Simulation summary

Compound	Case	Functional	Remark	Result
a-SiC:H (42 at.% H, Si40C44H60)	reaction Si-Si + HCl → Si-Cl + H-Si of one molecule with one Si-Si bond, at one 2.49 Å bond picked for a low product, with the attacked Si bonded to 1 H, 2 C and 1 Si, and the leaving Si to 3 C and 1 Si at angles of 98°, 107° and 135° to the bond, in the product	r2SCAN+rVV10	the glass is a bond-switching model	Bader atomic charge Q of the attacked silicon centre 2.79 e; AIM charge on the departing silicon atom 2.69 e; partial charge (Bader) on the molecule's Cl -0.78 e; Bader charge q(H) of the transferred atom -0.68 e
amorphous Zn2SiO4	reaction Si-O + HF → Si-F + H-O of one molecule with one Si-O bond, at one 1.6 Å bond picked for a low transition state, with the attacked Si bonded to 4 O, and the leaving O to 1 Si and 1 Zn at an angle of 109° to the bond, with the molecule beside it, before it reacts	r2SCAN+rVV10	a learned potential made the glass; other bonds change too; the molecule is no longer intact at the start	Bader atomic charge Q of the attacked silicon centre 3.23 e; AIM charge on the departing oxygen atom -1.49 e; partial charge (Bader) on the molecule's F -0.77 e; Bader charge q(H) of the transferred atom 0.70 e
amorphous SiO2 containing one OH for every six silicon atoms (simulated as Si36O75H6)	reaction Si-O + HF → Si-F + H-O of one molecule with one Si-O bond, single site picked for low TS energy, d(Si–O) = 1.61 Å, attacked Si coordination 4 O, leaving O coordination 2 Si, ∠Si–O–Si = 130°, results at the TS	r2SCAN+rVV10	the glass is a bond-switching model; the attacked bond doesn't fully break	Bader atomic charge Q of the attacked silicon centre 3.26 e; AIM charge on the departing oxygen atom -1.57 e; partial charge (Bader) on the molecule's F -0.80 e; Bader charge q(H) of the transferred atom 0.69 e
vitreous Si3N4	reaction Si-N + H2 → Si-H + H-N of one molecule with one Si-N bond, molecular precursor state for attack at Si bonded to 4 N, leaving N bonded to 3 Si at 108° and 123° to the target bond, a single 1.79 Å bond selected for low TS energy	r2SCAN+rVV10	a learned potential made the glass	Bader atomic charge Q of the attacked silicon centre 3.03 e; AIM charge on the departing nitrogen atom -2.29 e; net Bader charge on the reacting molecule's attacking H -0.05 e; Bader charge q(H) of the transferred atom 0.02 e
a-SiOₓ (x = 1.5, Si44O66 model)	reaction Si-Si + H2O → Si-OH + H-Si of one molecule with one Si-Si bond, at one 2.31 Å bond picked as typical, with the attacked Si bonded to 1 O and 3 Si, and the leaving Si to 3 O and 1 Si at angles of 105°, 111° and 116° to the bond, at the transition state	r2SCAN+rVV10	the glass is a bond-switching model; other bonds change too	Bader atomic charge Q of the attacked silicon centre 1.90 e; AIM charge on the departing silicon atom 2.72 e; partial charge (Bader) on the molecule's O -1.29 e; Bader charge q(H) of the transferred atom -0.30 e
fluorosilicate glass (SiOF) with 7% F (modelled as Si36F8O68)	reaction Si-O + NH3 → Si-NH2 + H-O of one molecule with one Si-O bond, at one 1.62 Å bond picked as typical, with the attacked Si bonded to 4 O, and the leaving O to 2 Si at an angle of 141° to the bond, with the molecule beside it, before it reacts	r2SCAN+rVV10	the glass is a bond-switching model	Bader atomic charge Q of the attacked silicon centre 3.27 e; AIM charge on the departing oxygen atom -1.63 e; partial charge (Bader) on the molecule's N -1.20 e; Bader charge q(H) of the transferred atom 0.40 e
Si32C16O48H32 model of organosilicate glass (SiCOH) in which one bridge in four is CH2	reaction Si-C + NH3 → Si-NH2 + H-C of one molecule with one Si-C bond, TS at a single typical site (before reaction: bond length 1.85 Å, Si under attack with 2 O and 2 C neighbors, departing C with 2 H and 2 Si at 110°, 110° and 111° to the bond)	r2SCAN+rVV10	the glass is a bond-switching model	Bader atomic charge Q of the attacked silicon centre 3.06 e; AIM charge on the departing carbon atom -1.30 e; partial charge (Bader) on the molecule's N -1.49 e; Bader charge q(H) of the transferred atom 0.38 e
a-SiCN:H (21 at.% H, Si46N32C26H28)	reaction Si-N + NH3 → Si-NH2 + H-N of one molecule with one Si-N bond, at one 1.81 Å bond picked as typical, with the attacked Si bonded to 3 N and 1 C, and the leaving N to 3 Si at angles of 113° and 121° to the bond, at the transition state	r2SCAN+rVV10	the glass is a bond-switching model; other bonds change too; the search may have missed a lower form	Bader atomic charge Q of the attacked silicon centre 2.93 e; AIM charge on the departing nitrogen atom -2.00 e; partial charge (Bader) on the molecule's N -1.46 e; Bader charge q(H) of the transferred atom 0.47 e